DFT results

When the reaction Si-H* + Si2Cl6 → Si-Si(SiCl3)Cl2* + HCl (ligand exchange on a hydrogen-ended surface; SiCl3 = trichlorosilyl) on (111) face of silicon with one hydrogen atom chemisorbed on every outermost atom (calculated in a cell of 1.15 square nanometers) is calculated with r2SCAN+rVV10, the ZPE contribution to Ea (from the adsorbed state) is -0.10 eV, the zero-point energy correction to the transition-state energy relative to the separated reactants is -0.09 eV, the zero-point energy correction to the adsorption energy before reaction is 0.01 eV and the ΔZPE (separated reactants → separated products) is -0.05 eV.

When the etch step (*O)3Si(OH) + HCl(g) → (*O)2SiCl(OH) + *OH (HCl breaking the Si-O back bond) on a-SiO₂ with 2.1 OSiMe3/nm² and 2.1 OH/nm² (Si center with Si-O distances of 1.61, 1.61, 1.62 and 1.65 Å before reaction, 1.65 Å bond cleaved, 1.45 nm² simulation cell) is calculated with r2SCAN+rVV10 (remark: one patch of a glass that a learned potential made; one site of one small amorphous model; the reference surface relaxed to a lower form), the zero-point vibrational energy (ZPVE) correction to the barrier height from the adsorbed state is 0.05 eV, the ZPE correction to the transition-state energy relative to the separated reactants is 0.11 eV, the ZPE correction to the reactant adsorption energy is 0.06 eV and the ZPE correction to the reaction energy (separated reactants → product) is 0.15 eV.